When GaNiTlF6 [No. 149] is calculated with LDA, the theoretical band gap is 1.22 eV.
When Ta substituting for Hf in HfNbZn2 [P4/mmm] (1 in 8) is calculated with PBEsol, the substitution energy is 0.38 eV.